DFT results

[HSE06 on r2SCAN geometries] amorphous Ga-Zn oxide (Ga:Zn = 1:5), Zn atom (neighbours O at 1.92, 1.92 and 2.01 Å; nearest metal Zn at 2.53 Å; 2.18 Å from the defect) at an O vacancy (charge +1; the missing O was bonded to 5 Zn; nearest metals Zn at 2.2 Å, Zn at 2.2 Å, Zn at 2.3 Å, Zn at 2.4 Å and Zn at 2.7 Å) (remark: a learned potential made the glass; it may ionize in a larger cell; this form is never the stable one in HSE06): net s spin on the atom (in its PAW sphere) = 0.037 electrons, net p spin on the atom (in its PAW sphere) = 0.042 electrons, net d spin on the atom (in its PAW sphere) = 0.016 electrons
[r²SCAN] Ga-Zn-O in the amorphous phase (Ga:Zn at. ratio 1:1), O atom (neighbours Ga at 1.86 Å (which has 4 O), Ga at 1.88 Å (3 O), Zn at 1.96 Å (4 O); 3.07 Å from the defect) at an O vacancy (charge +1; the missing O was bonded to 2 Ga and 1 Zn; nearest metals Ga at 1.8 Å, Zn at 2.5 Å, Ga at 2.7 Å, Zn at 3.6 Å and Ga at 3.7 Å) (remark: a learned potential made the glass; this form is never the stable one in HSE06): net s spin on the atom (in its PAW sphere) = 0.008 electrons, net p spin on the atom (in its PAW sphere) = 0.054 electrons
[HSE06 on r2SCAN geometries] a-InGaZnO₄ obtained at a quenching rate of 3 K ps⁻¹, Zn atom (neighbours O at 1.85, 1.91 and 2.00 Å; nearest metal Ga at 2.87 Å; 1.99 Å from the defect) at an O vacancy (charge +1; the missing O was bonded to 2 In, 1 Ga and 1 Zn; nearest metals Ga at 1.6 Å, Zn at 2.0 Å, In at 2.1 Å, In at 2.5 Å and Zn at 3.3 Å) (remark: a learned potential made the glass; this form is never the stable one in HSE06): net s spin on the atom (in its PAW sphere) = 0.012 electrons, net p spin on the atom (in its PAW sphere) = 0.035 electrons, net d spin on the atom (in its PAW sphere) = 0.017 electrons
[r²SCAN] amorphous form of Ga₂O₃, O atom (neighbours Ga at 1.80 Å (which has 4 O), Ga at 1.81 Å (5 O), Ga at 1.89 Å (4 O); 2.72 Å from the defect) at an O vacancy (charge +1; the missing O was bonded to 3 Ga; nearest metals Ga at 1.7 Å, Ga at 1.9 Å, Ga at 2.4 Å, Ga at 3.3 Å and Ga at 3.6 Å) (remark: a learned potential made the glass; this form is never the stable one in HSE06): net s spin on the atom (in its PAW sphere) = 0.007 electrons, net p spin on the atom (in its PAW sphere) = 0.036 electrons
[LAK on r2SCAN geometries] Ga-Zn-O in the amorphous phase (Ga:Zn at. ratio 5:1), Zn atom (neighbours O at 1.96, 1.97, 2.01 and 2.16 Å; nearest metal Zn at 2.86 Å; 5.07 Å from the defect) at an O vacancy holding two H (charge +1; as one H on metal and a hydroxyl; the missing O was bonded to 3 Ga; nearest metals Ga at 1.8 Å, Ga at 1.9 Å, Ga at 2.3 Å, Zn at 2.8 Å and Ga at 3.0 Å) (remark: a learned potential made the glass; this form is never the stable one in HSE06): net s spin on the atom (in its PAW sphere) = 0.004 electrons, net p spin on the atom (in its PAW sphere) = 0.002 electrons, net d spin on the atom (in its PAW sphere) = 0.001 electrons
[r²SCAN] In-Ga-Zn oxide (amorphous, 3:1:2 metal atomic ratio), In atom (neighbours O at 2.11, 2.14, 2.15, 2.18 and 2.20 Å; nearest metal In at 3.13 Å; 2.02 Å from the defect) at an O vacancy (charge +1; the missing O was bonded to 3 In; nearest metals In at 2.0 Å, In at 2.0 Å, In at 2.2 Å, Ga at 3.5 Å and Zn at 3.7 Å) (remark: a learned potential made the glass; this form is never the stable one in HSE06): net s spin on the atom (in its PAW sphere) = 0.027 electrons, net p spin on the atom (in its PAW sphere) = 0.025 electrons, net d spin on the atom (in its PAW sphere) = 0.010 electrons
[r²SCAN] In-Ga-O in the amorphous phase (In:Ga at. ratio 1:5), Ga atom (neighbours O at 1.90, 1.90, 1.97, 1.99 and 2.02 Å; nearest metal Ga at 2.88 Å; 5.86 Å from the defect) at an O vacancy holding one H (charge 0; as H on metal; the missing O was bonded to 3 Ga; nearest metals Ga at 1.7 Å, Ga at 1.9 Å, Ga at 2.2 Å, In at 3.1 Å and Ga at 3.4 Å) (remark: a learned potential made the glass; this form is never the stable one in HSE06): net s spin on the atom (in its PAW sphere) = 0.009 electrons, net p spin on the atom (in its PAW sphere) = 0.007 electrons, net d spin on the atom (in its PAW sphere) = 0.001 electrons
[r²SCAN] amorphous In-Ga oxide (In:Ga = 1:1), Ga atom (neighbours O at 1.82, 1.86, 1.92 and 1.93 Å; nearest metal Ga at 2.93 Å; 1.76 Å from the defect) at an O vacancy (charge +1; the missing O was bonded to 3 Ga; nearest metals Ga at 1.8 Å, Ga at 2.0 Å, Ga at 2.5 Å, In at 3.4 Å and Ga at 3.9 Å) (remark: a learned potential made the glass; it may ionize in a larger cell; this form is never the stable one in HSE06): net s spin on the atom (in its PAW sphere) = 0.005 electrons, net p spin on the atom (in its PAW sphere) = 0.005 electrons, net d spin on the atom (in its PAW sphere) = 0.003 electrons
[HSE06 on r2SCAN geometries] In-Ga-Zn oxide (amorphous, 2:3:1 metal atomic ratio), In atom (neighbours O at 2.06, 2.17, 2.25 and 2.25 Å; nearest metal Zn at 2.94 Å; 3.85 Å from the defect) with the most spin in its sphere at an O vacancy holding one H (charge 0; as H on metal; the missing O was bonded to 1 In and 2 Ga; nearest metals In at 2.0 Å, Zn at 2.2 Å, In at 3.1 Å, Ga at 3.2 Å and Ga at 3.2 Å) (remark: a learned potential made the glass; this form is never the stable one in HSE06): net s spin on the atom (in its PAW sphere) = 0.161 electrons, net p spin on the atom (in its PAW sphere) = 0.083 electrons, net d spin on the atom (in its PAW sphere) = 0.011 electrons
[HSE06 on r2SCAN geometries] In-Ga-Zn oxide (amorphous, 1:1:4 metal atomic ratio), O atom (neighbours Ga at 1.87 Å (which has 4 O), Ga at 1.92 Å (4 O), Zn at 2.01 Å (4 O); 2.68 Å from the defect) at an O vacancy (charge +1; the missing O was bonded to 1 In, 1 Ga and 2 Zn; nearest metals Ga at 1.8 Å, Zn at 2.2 Å, In at 2.5 Å, Zn at 2.6 Å and Zn at 3.2 Å) (remark: a learned potential made the glass; this form is never the stable one in HSE06): net s spin on the atom (in its PAW sphere) = 0.014 electrons, net p spin on the atom (in its PAW sphere) = 0.061 electrons
[r²SCAN] In-Ga-Zn oxide (amorphous, 1:3:2 metal atomic ratio), O atom (neighbours Ga at 1.91 Å (which has 4 O), Zn at 2.00 Å (4 O), In at 2.16 Å (4 O), Zn at 2.22 Å (4 O); 3.09 Å from the defect) at an O vacancy holding one H (charge 0; as H on metal; the missing O was bonded to 2 In and 1 Ga; nearest metals In at 1.7 Å, In at 2.0 Å, Ga at 2.2 Å, Zn at 3.4 Å and Zn at 3.5 Å) (remark: a learned potential made the glass; this form is never the stable one in HSE06): net s spin on the atom (in its PAW sphere) = 0.005 electrons, net p spin on the atom (in its PAW sphere) = 0.030 electrons
[HSE06 on r2SCAN geometries] In-Ga-Zn oxide (amorphous, 1:2:1 metal atomic ratio), Ga atom (neighbours O at 1.79, 1.81 and 1.86 Å; nearest metal Ga at 2.78 Å; 1.91 Å from the defect) at an O vacancy (charge +1; the missing O was bonded to 2 Ga and 1 Zn; nearest metals Ga at 1.9 Å, Zn at 1.9 Å, Ga at 1.9 Å, Ga at 3.1 Å and Ga at 3.3 Å) (remark: a learned potential made the glass; the structure isn't a minimum in HSE06; this form is never the stable one in HSE06): net s spin on the atom (in its PAW sphere) = 0.026 electrons, net p spin on the atom (in its PAW sphere) = 0.049 electrons, net d spin on the atom (in its PAW sphere) = 0.009 electrons
[LAK on r2SCAN geometries] In-Ga-Zn oxide (amorphous, 1:1:2 metal atomic ratio), H atom (neighbours Ga at 1.66 Å (which has 3 O), Zn at 1.83 Å (3 O), In at 2.20 Å (5 O); nearest O at 2.65 and 2.66 Å) at an O vacancy holding one H (charge 0; as H on metal; the missing O was bonded to 1 In, 1 Ga and 2 Zn; nearest metals Zn at 1.9 Å, Ga at 2.0 Å, In at 2.1 Å, Zn at 2.3 Å and Zn at 3.4 Å) (remark: a learned potential made the glass; it may ionize in a larger cell; this form is never the stable one in HSE06): net s spin on the atom (in its PAW sphere) = 0.002 electrons
[HSE06 on r2SCAN geometries] In-Ga-Zn oxide (amorphous, 3:2:1 metal atomic ratio), O atom (neighbours In at 2.06 Å (which has 6 O), In at 2.07 Å (4 O), In at 2.21 Å (6 O); 3.05 Å from the defect) at an O vacancy holding one H (charge 0; as H on metal; the missing O was bonded to 2 In, 1 Ga and 1 Zn; nearest metals Ga at 1.9 Å, In at 2.4 Å, Zn at 2.5 Å, In at 2.6 Å and In at 3.6 Å) (remark: a learned potential made the glass; it may ionize in a larger cell; this form is never the stable one in HSE06): net s spin on the atom (in its PAW sphere) = 0.006 electrons, net p spin on the atom (in its PAW sphere) = 0.077 electrons
[HSE06 on r2SCAN geometries] amorphous In-Ga-Zn oxide (In:Ga:Zn = 1:3:6), Zn atom (neighbours O at 1.90, 1.92, 1.94 and 2.02 Å; nearest metal Zn at 3.04 Å; 2.38 Å from the defect) at an O vacancy (charge +1; the missing O was bonded to 1 Ga and 3 Zn; nearest metals Zn at 1.8 Å, Ga at 1.8 Å, Zn at 2.4 Å, Zn at 2.7 Å and Zn at 3.3 Å) (remark: a learned potential made the glass; this form is never the stable one in HSE06): net s spin on the atom (in its PAW sphere) = -0.001 electrons, net p spin on the atom (in its PAW sphere) = -0.001 electrons, net d spin on the atom (in its PAW sphere) = 0.006 electrons